Simulation summary

crystal & symmetry & system & theory & remark & result \\
\hline
AgCuRh$_2$Mg$_4$Sb$_4$ & Pc & (010) face & RPBE & - & adsorption energy of H by RPBE -0.30 eV \\
PbCuPd$_5$Mn$_3$ & Pmm2 & (001) face & RPBE & - & adsorption energy of H by RPBE -0.10 eV \\
double perovskite ReYBa$_2$O$_6$ & - & (100) face & RPBE & - & adsorption energy of H by RPBE -0.29 eV \\
V$_2$Si$_3$As & P4/nmm & (001) face, slab: large & RPBE & - & adsorption energy of H by RPBE 0.39 eV; adsorption energy of OH by RPBE 0.63 eV; adsorption energy of H less that of OH by RPBE -0.24 eV \\
HfScCN & P4/nmm & (001) face, slab: large & RPBE & - & adsorption energy of H by RPBE -0.06 eV \\
PdFe$_3$ & Pm$\bar{3}$n & (100) face & RPBE & - & adsorption energy of H by RPBE -0.41 eV; adsorption energy of N by RPBE -0.58 eV; adsorption energy of H less that of N by RPBE 0.17 eV \\
TiPt7 & I4/mmm & (114) surface & RPBE & - & adsorption energy of H by RPBE -0.41 eV; adsorption energy of CO by RPBE -1.42 eV; adsorption energy of H less that of CO by RPBE 1.01 eV \\
Pd$_{14}$NiCsBS$_2$ & P1 & (001) face & RPBE & - & adsorption energy of H by RPBE -0.07 eV \\
Ta$_4$Ti$_9$NaNS$_{25}$ & P1 & (001) face & RPBE & relaxed again to a c axis 12% longer than its try's & adsorption energy of H by RPBE -0.12 eV; adsorption energy of OH by RPBE 1.02 eV; adsorption energy of H less that of OH by RPBE -1.14 eV \\
CrNb5Se8 & Pm & (001) surface, slab: large & RPBE & - & adsorption energy of H by RPBE -0.36 eV; adsorption energy of S by RPBE -1.56 eV; adsorption energy of H less that of S by RPBE 1.20 eV \\
NiCuP6 & Pn-3 & (110) surface & RPBE & - & adsorption energy of H by RPBE -0.18 eV \\
Cu$_2$Pd$_6$AsS & P2 & - & RPBE & - & adsorption energy of H by RPBE -0.28 eV \\